the gas-phase oxidative addition Pt(acac)2 + CH3CH2I → Pt(C2H5)(acac)2I, acac: acetylacetonate; ωB97X-D3(BJ); charge on the platinum centre in the product by Hirshfeld partitioning 0.59 e